Simulation summary

Formula	Symmetry	Method	Remark	Energy relative to the I4/mcm structure [meV/atom]
cubic LaAlO3	Pm-3m	LDA	doubtful: it includes the strain energy of another functional's geometry	2.97